First-principles data

clean Ru(0001), reaction [C4H10O3Si]H* + HfCp(NMe2)3 → [C4H10O3Si]Hf(C5H5)(NMe2)2* + HNMe2 (HfCp(NMe2)3 = (cyclopentadienyl)tris(dimethylamido)hafnium) at a full inhibitor layer of butyltrihydroxysilane (bound by Si(nBu)(OH)3 → SiC4H11O3* + ½ H2; 5.1 per nm²), less one molecule per cell,, 10 Pa gas pressure, 1.57 nm² cell / transition-state theory on rev-vdW-DF2//r2SCAN+rVV10 (remark: not checked against measurements; an unconfirmed saddle; the reference layer relaxed to a lower form; with estimated vibrations) / k_B T² d ln k/dT for the reaction from the adsorbed state at 250 °C: 1.32 eV / log10 of the rate constant from the adsorbed state in s⁻¹ at 250 °C: -4.4 / log10 of the reactive sticking probability at 250 °C: -18.7